Calculated properties

At the MS2 level, Al3PAs2 (space group P3m1) shows an orientationally averaged effective hole mass (harmonic average) of 0.320 mₑ.

According to PBEsol, ordered In0.25Ga0.75P (space group R3m) has an orientationally averaged effective hole mass (harmonic average) of 0.223 mₑ.

According to PBE, SnSi2S6 (space group C2) has an orientationally averaged effective hole mass (harmonic average) of 1.764 mₑ.

According to RPBE+D3, Mg2Zn4Se3Te3 (space group P3m1) has an orientationally averaged effective hole mass (harmonic average) of 0.297 mₑ.

According to PBE, InCu7O4 (space group C2/m) (+1% [001] uniaxial strain, lateral dimensions fixed) has an orientationally averaged effective hole mass (harmonic average) of 1.525 mₑ, an energy difference ΔE with respect to the unstrained lattice of 0.414 meV per atom and a uniaxial stress (tension positive) of 0.909 GPa.

At the r2SCAN level, H2Mg2SiO5 (space group Imm2) (-1% (001) biaxial strain) shows an orientationally averaged effective hole mass (harmonic average) of 5.809 mₑ, an energy difference ΔE with respect to the unstrained lattice of 1.284 meV per atom and an average in-plane stress (tensile positive) of -1.628 GPa.

According to PBE+D3(BJ), In3GaSe3S (space group P3m1) has an orientationally averaged effective hole mass (harmonic average) of 0.164 mₑ.

At the PW91 level, Ca2HfZrO6 (space group P4/mmm) (remark: doubtful) shows an orientationally averaged effective hole mass (harmonic average) of 1.290 mₑ.

According to LAK, Cs2CdPbBr6 (space group Fm-3m) (-1% (001) biaxial strain) has an orientationally averaged effective hole mass (harmonic average) of 0.528 mₑ.

According to PBEsol, NiZnTi2O6 (space group R3) (remark: doubtful) has an orientationally averaged effective hole mass (harmonic average) of 2.186 mₑ.

At the r2SCAN level, Zn2HgSeTe2 (space group P3m1) (remark: doubtful: the gap is so narrow that the bands may be inverted) shows an orientationally averaged effective hole mass (harmonic average) of 0.130 mₑ.

At the r2SCAN+D3(BJ) level, SrCa2F6 (space group I4/mmm) (+2% biaxial strain in the (001) plane, other dimensions held) shows an orientationally averaged effective hole mass (harmonic average) of 2.131 mₑ, an energy difference ΔE with respect to the unstrained lattice of 6.891 meV per atom and an average in-plane stress (tensile positive) of 3.734 GPa.

According to LDA, ordered Sc0.8In0.2N (space group Immm) (+2.4% axial strain in the [001] direction) has an orientationally averaged effective hole mass (harmonic average) of 0.456 mₑ, an energy difference ΔE with respect to the unstrained lattice of 6.711 meV per atom and a uniaxial stress (tension positive) of 8.253 GPa.

According to r2SCAN, Na4SnO3 (space group Cc) (-2.4% (100) biaxial strain) has an orientationally averaged effective hole mass (harmonic average) of 2.003 mₑ, an energy difference ΔE with respect to the unstrained lattice of 4.646 meV per atom and an average in-plane stress (tensile positive) of -1.951 GPa.

According to PBE, GaAlS3 (space group Cc) (+1.5% (001) biaxial strain) has an orientationally averaged effective hole mass (harmonic average) of 1.504 mₑ.

According to LDA, a nanosheet of platinum ditelluride has an orientationally averaged effective hole mass (harmonic average) of 0.463 mₑ and a mean in-plane stiffness (2D Young's modulus) of 64.35 N/m.